Task: estimate the RPBE//r2SCAN+rVV10 result for a full inhibitor layer of methanethiol (bound by MeSH → CH3S* + ½ H2) on bare Cu(111) (1.48 nm² cell, 6.1 molecules per nm²) (remark: r2SCAN+rVV10 missed its lab check on layers' densities and losses).
Answer: average reaction energy per molecule -0.17 eV and ΔE_rxn for re-adsorbing the most weakly bound molecule 0.05 eV

Q: What does optB88-vdW//r2SCAN+rVV10 give for a full inhibitor layer of 1,3-dimethylimidazol-2-ylidene (bound by IMe → C5H7N2* + ½ H2) on clean (110) surface of tungsten (lateral cell area 1.48 nm², 3.4 molecules per square nanometre) (remark: r2SCAN+rVV10 missed its lab check on layers' densities and losses; the full layer is bonded otherwise than a lone molecule)?
A: The average reaction energy per molecule is -2.30 eV and the ΔE_rxn for re-adsorbing the most weakly bound molecule is -1.79 eV.

Q: What does rev-vdW-DF2//r2SCAN+rVV10 give for a full inhibitor layer of (diethylamino)trimethylsilane (bound by SiMe3(NEt2) + H* → SiC3H9* + C4H11N) on OH-terminated amorphous Al2O3 (7.2 OH nm⁻²) (lateral cell area 1.11 nm², 2.7 molecules per square nanometre) (remark: r2SCAN+rVV10 missed its lab check on layers' densities and losses; one patch of a glass that a learned potential made; the slab has a lower form; this layer may not form)?
A: The average reaction energy per molecule is -0.99 eV and the ΔE_rxn for re-adsorbing the most weakly bound molecule is -0.89 eV.

Q: What does rev-vdW-DF2//r2SCAN+rVV10 give for a full inhibitor layer of methanesulfonic acid (bound by MeSO3H + OH* → CH3SO3* + H2O) on OH-terminated amorphous SiO2 (4.1 OH nm⁻²) (lateral cell area 1.45 nm², 3.4 molecules per square nanometre) (remark: r2SCAN+rVV10 missed its lab check on layers' densities and losses; one patch of a glass that a learned potential made; the slab has a lower form)?
A: The average reaction energy per molecule is -0.14 eV and the ΔE_rxn for re-adsorbing the most weakly bound molecule is -0.05 eV.